Computed values

CuPdPtS4 [Imma, orthorhombic] | DFT (r2SCAN) | number of electrons in occupied 3p states per S atom 4.5 | S 3p-band center vs. E_F (occupied states) -4.34 eV